Calculated properties

compound  system  method  remark  nearest-neighbour Ni_ads–Si_surf distance [Å]  minimum Ni-Ni bond length between adsorbate and surface [Å]  nearest-neighbour O_ads–Si_surf distance [Å]  maximum C-C bond length within the adsorbate [Å]  d_Ni–O of the adsorbed species [Å]  d_C–O of the adsorbed species [Å]
Ni(dmap) adsorbed on Ni/Si-terminated NiSi(111) precovered with 10.4 O per nm²  1.54 nm² cell, dmap: 1-dimethylamino-2-propoxide  rev-vdW-DF2  the surface itself rearranges; the layer rearranges into a lower form than its reference; the layer has a lower arrangement that the search missed; may include a further rebuilding of the surface  2.21  2.53  1.70  1.52  2.03  1.45